TASK predicts that a (100)-oriented surface of V7Pt in I4/mmm, No. 139 (d_slab = 8.4 Å) has an E_vac − E_F of 4.4 eV. r²SCAN+D3(BJ) predicts that a 2D slab of HfSTe in P2/m, No. 10 (number of layers: 1) (remark: doubtful) has an E_vac − E_F of 5.0 eV. r²SCAN+SOC predicts that the (001) surface of Ti5NbAl6 in Immm (11.9 Å film) has an E_vac − E_F of 4.0 eV. GGA-PBEsol gives a (11-20)-oriented surface of TiTa2Ru4Al in R-3m, No. 166 (d_slab = 4.3 Å) an E_vac − E_F of 4.6 eV. r²SCAN predicts that the (001) surface of MgScZn3 in Cmcm (4.3 Å film) has an E_vac − E_F of 4.0 eV. GGA-PBEsol predicts that a (101)-oriented surface of TiV5Mn4 in P4/mmm, No. 123 (d_slab = 11.2 Å) has an E_vac − E_F of 4.2 eV. r²SCAN+rVV10 gives a (100)-oriented surface of MgLa2Y in I-4m2, No. 119 (d_slab = 4.9 Å) an E_vac − E_F of 2.8 eV. GGA-PBEsol gives a (010)-oriented surface of Co4PdNi3 in C2/m, No. 12 (d_slab = 3.8 Å) an E_vac − E_F of 4.6 eV. HSE predicts that the (001) surface of Ba8Au2P in C2/m (14.8 Å film) has an E_vac − E_F of 2.5 eV. HSE gives a (110)-oriented surface of Ag3Cu7 in Pmmm, No. 47 (d_slab = 4.0 Å) (remark: doubtful: the cells may differ in a second way, such as a distortion that only some of them made, so their differences needn't come from the stated change) an E_vac − E_F of 4.4 eV. HSE predicts that the (110) surface of Sc4AgZn in P4/mmm (6.9 Å film) (remark: doubtful: the differences between the cells may be largely numerical noise or rounding) has an E_vac − E_F of 3.1 eV. r²SCAN+SOC gives the (10-10) surface of Zr3Ir2AuAl3 in P-62m (18.9 Å film) an E_vac − E_F of 4.0 eV. rVV10 predicts that a sheet of TiS2 in C2/m (4 layers) has an E_vac − E_F of 6.0 eV. r²SCAN predicts that the (001) surface of ScFe4P2 in P42/mnm (5.3 Å film) (remark: doubtful) has an E_vac − E_F of 4.1 eV. SOGGA gives a (110)-oriented surface of Y5PdCu4 in P4/mmm, No. 123 (d_slab = 9.7 Å) an E_vac − E_F of 3.2 eV. HISS gives the (001) surface of BaAgCrTe3 in P21/m (9.5 Å film) (remark: doubtful) an E_vac − E_F of 5.6 eV.